Computed values

Formula, Space group, System, Method, Remark, Result
Cu3Ag3Co2, "R-3m, rhombohedral", -, DFT (r2SCAN), -, formation energy 0.3 eV per atom
Au4Ca4ZrBa7, "Fmm2, orthorhombic", close dopant pair, r²SCAN+SOC, -, density of states within about 0.4 eV of the Fermi level 0.977 states/eV per atom
Ba2MgUO6, Fm-3m, "neutral H interstitial, 40-atom cell", DD-RSH-CAM, doubtful, calculated widest gap near the Fermi level 4.201 eV
In5AgS4Se4, "P-42m, tetragonal", "S_Se⁰, 28-atom cell, chemical potentials of the pure elements", PET-OMat-S (machine-learned potential), -, formation energy 0.0 eV